We ran DFT-HSE06 on a strontium-on-lanthanum substitution in rhombohedral lanthanum aluminate [R-3c, rhombohedral] and found that its donor level (1+/0) above E<sub>v</sub> is 0.11 eV, its donor level (1+/0) below E<sub>c</sub> is 5.36 eV, its acceptor level (0/1-) above E<sub>v</sub> is 0.22 eV and its acceptor level (0/1-) below E<sub>c</sub> is 5.24 eV.

When interstitial O in Sr3B6O11F2 [P21] is calculated with r2SCAN with HSE06 band edges, the double donor level (2+/1+) above E<sub>v</sub> is 0.13 eV.

When a fluorine–hydrogen defect pair (F<sub>O</sub>–H<sub>i</sub>) in alpha-quartz germanium dioxide is calculated with DFT-HSE06, the transition level (2+/0) above E<sub>v</sub> is 3.46 eV and the transition level (2+/0) below E<sub>c</sub> is 2.09 eV.

We ran DFT-HSE06 on a selenium-on-aluminum substitution in melt-quenched amorphous AlN (site-averaged) (remark: this method failed its lab check in oxides; a learned potential made the glass; the carrier often lies away from the defect) and found that its transition level (3+/1+) above E<sub>v</sub> is 0.39 eV and its transition level (3+/1+) below E<sub>c</sub> is 3.12 eV.

When a cadmium interstitial in MgCd<sub>4</sub>Se<sub>5</sub> [I-4, tetragonal] is calculated with r2SCAN+rVV10 with HSE06 band edges (remark: further charges may be stable), the double donor level (2+/1+) above E<sub>v</sub> is 1.84 eV, the double donor level (2+/1+) below E<sub>c</sub> is 0.09 eV and the donor level (1+/0) below E<sub>c</sub> is 0.02 eV.

When a germanium–vacancy defect pair (Ge<sub>Ga</sub>–V<sub>O</sub>) in monoclinic gallium oxide is calculated with DFT-r2SCAN, the transition level (1+/1-) above E<sub>v</sub> is 3.29 eV.

We ran DD-RSH-CAM on interstitial H in Ga3AlSb4 [P-43m] and found that its transition level (1+/1-) above E<sub>v</sub> is 0.44 eV and its transition level (1+/1-) below E<sub>c</sub> is 0.66 eV.

We ran DD-RSH-CAM on a chromium-on-aluminum substitution in Cs<sub>3</sub>Al<sub>2</sub>Sb<sub>3</sub> [P2<sub>1</sub>/m, monoclinic] and found that its donor level (1+/0) above E<sub>v</sub> is 0.16 eV, its donor level (1+/0) below E<sub>c</sub> is 1.30 eV, its acceptor level (0/1-) above E<sub>v</sub> is 0.45 eV, its acceptor level (0/1-) below E<sub>c</sub> is 1.00 eV, its double acceptor level (1-/2-) above E<sub>v</sub> is 1.42 eV and its double acceptor level (1-/2-) below E<sub>c</sub> is 0.03 eV.

When a chromium-on-copper substitution in Cu<sub>2</sub>HgSiTeS<sub>3</sub> [Cm, monoclinic] is calculated with DFT-HSE06, the donor level (1+/0) above E<sub>v</sub> is 0.90 eV, the donor level (1+/0) below E<sub>c</sub> is 0.30 eV, the acceptor level (0/1-) above E<sub>v</sub> is 1.12 eV and the acceptor level (0/1-) below E<sub>c</sub> is 0.09 eV.

When a terbium-on-copper substitution in Cu<sub>2</sub>SiTe<sub>3</sub> [Cc, monoclinic] (at (0, 0.09, 0), Wyckoff 4a) is calculated with DFT-HSE06 (remark: further charges may be stable; 4f levels left out), the transition level (2+/0) above E<sub>v</sub> is 0.15 eV and the transition level (2+/0) below E<sub>c</sub> is 0.72 eV.

When interstitial Y in orthorhombic Y2TiO5 [Pnma] is calculated with DFT-HSE06 (remark: further charges may be stable), the double donor level (2+/1+) above E<sub>v</sub> is 4.06 eV and the double donor level (2+/1+) below E<sub>c</sub> is 1.12 eV.

When a boron interstitial in β-potassium borohydride is calculated with DFT-HSE06 (remark: further charges may be stable), the transition level (3+/1+) above E<sub>v</sub> is 1.26 eV, the transition level (3+/1+) below E<sub>c</sub> is 6.14 eV, the donor level (1+/0) above E<sub>v</sub> is 4.24 eV, the donor level (1+/0) below E<sub>c</sub> is 3.16 eV, the acceptor level (0/1-) above E<sub>v</sub> is 4.85 eV and the acceptor level (0/1-) below E<sub>c</sub> is 2.56 eV.